Computed values

| Compound | System | Functional | Remark | Result |
|---|---|---|---|---|
| In-Ga-Zn oxide (amorphous, 2:1:1 metal atomic ratio) | O atom (bonded to 1 In, 1 Ga and 1 Zn; 2.22 Å from the defect) at an O vacancy (charge +2; the missing O was bonded to 3 In and 1 Zn; nearest metals Zn at 2.1 Å, In at 2.2 Å, In at 2.8 Å, In at 2.9 Å and Ga at 3.1 Å) | DFT (r2SCAN) | such values missed their lab check; a learned potential made the glass; includes a lasting rearrangement of the glass | C_Q (e²qQ/h) of ¹⁷O 3.94 MHz; EFG tensor asymmetry 0.26 |
| corundum (aluminum oxide) | Ni hopping between interstitial positions, path: the lowest for long-range travel, charge 0 | DFT-PBEsol | not checked against measurements | ΔP<sub>min</sub>, lowest principal value of the transition-state elastic dipole tensor less the orientational average of the ground-state one (P > 0 for expansion) -1.5 eV; intermediate principal value of the saddle-point elastic dipole tensor relative to the orientation-averaged ground state (positive = expansive) 7.6 eV; max. principal value of the migration dipole tensor, transition state minus orientational average of the ground state (> 0 for expansion) 16.7 eV |